{"compound": "Mn4AsBr5", "space_group": "C2/m", "method": "HSE06+D3", "magnetic moment [μB/atom]": 0.00}
{"compound": "Cs5Fe2(N3)F10", "space_group": "C2/m", "method": "r2SCAN+U", "magnetic moment [μB/atom]": 0.00}
{"compound": "NiAs2O6", "space_group": "P-31m", "method": "r2SCAN+rVV10", "magnetic moment [μB/atom]": 0.00}
{"compound": "CsInBr2", "space_group": "Imma", "method": "DFT-r2SCAN", "magnetic moment [μB/atom]": 0.00}
{"compound": "sodium silicide (NaSi)", "space_group": "C2/c", "method": "DFT-r2SCAN", "magnetic moment [μB/atom]": 0.00}
{"compound": "KNi2O4", "space_group": "R-3m", "method": "r2SCAN+rVV10", "remark": "the magnetic order is undecided", "magnetic moment [μB/atom]": 0.00}
{"compound": "SrAgTeF", "space_group": "P4/nmm", "method": "DFT-HSE06", "magnetic moment [μB/atom]": 0.00}
{"compound": "Rb3FeCl5", "space_group": "Cmcm", "method": "r2SCAN+rVV10", "remark": "the magnetic order is undecided", "magnetic moment [μB/atom]": 0.44}